First-principles data

When the aqueous conversion of [Sc(C2H4NO2)2(H2O)3]⁺ (capped octahedral, singlet, ligand bound by 2 amine N and 2 carboxyl O) to [Sc(C2H4NO2)(C2H5NO2)(OH)(H2O)2]⁺ (pentagonal bipyramidal, singlet, ligand bound by 1 amine N and 3 carboxyl O, protonated at amine N) (balanced by liquid water; ligand, in any protonation state: glycinate) is calculated with PBE0-D3(BJ)/SMD//B3LYP-D4 with no outer waters (remark: not checked against measurements), the standard Gibbs energy change (ΔG°, 25 °C) is 4.6 kJ mol⁻¹. When CuCl + GeH4 → CuH + GeH3Cl (gas-phase ligand exchange) is calculated with ωB97X-D3(BJ), the entropy of activation at 298 K and 1 bar (singlet pathway, from separated reactants) is -125.3 J/(mol K) and the ZPE contribution to ΔH‡ relative to the separated reactants on the singlet surface is 2.1 kJ mol⁻¹.